Computed values

crystal & case & method & remark & result \\
\hline
Mn replacing Al at the coincidence interface of Al3Sc(111) with O-terminated α-quartz SiO2(0001) & site of lowest segregation energy, one solute atom per 0.87 nm², near-coincidence match of 3:4 surface cells, in-plane rotation 30°, misfit accommodated by straining SiO2 1.7% and 1.7% & DFT-r2SCAN & an idealized interface, with no sites tried inside the SiO2; the partner has distorted; a lower structure may exist & shortest Mn-Al distance from the solute 2.56 Å; shortest Mn-Sc distance from the solute 2.89 Å; Hirshfeld magnetic moment of the Mn solute 3.63 μB; Voronoi volume of the Mn solute 17.6 Å³ \\
Mn substituting for Ni at the Σ5 (310)[001] symmetric tilt grain boundary in NiAl with the CsCl structure & most energetically favourable site, 1 impurity atom per 0.78 nm² & DFT-r2SCAN & - & shortest Mn-Al distance from the solute 2.60 Å; shortest Mn-Ni distance from the solute 2.80 Å; Hirshfeld magnetic moment of the Mn solute 3.40 μB; Voronoi volume of the Mn solute 14.4 Å³ \\
Mn substituting for Ru at the coincidence interface of RuAl(110) with Ti-terminated TiN(111) & site of lowest segregation energy, one solute atom per 1.64 nm², near-coincidence match of 13:21 surface cells, in-plane rotation 11.3°, misfit accommodated by straining TiN 1.7% and -1.2% & DFT-r2SCAN & an idealized interface, with no sites tried inside the TiN & shortest Mn-Al distance from the solute 2.60 Å; shortest Mn-Ru distance from the solute 2.77 Å; Bader charge of the Mn solute 0.10 e; Hirshfeld magnetic moment of the Mn solute 3.40 μB; Voronoi volume of the Mn solute 14.0 Å³ \\